With PBEsol, we obtain for SnSi2GeO8 (C2) a formation energy per atom of -2.16 eV per atom.
Calculations on Cs4SnGeCl12 (R-3m) with r2SCAN yield a mean atomic volume of 31.4 A^3/atom.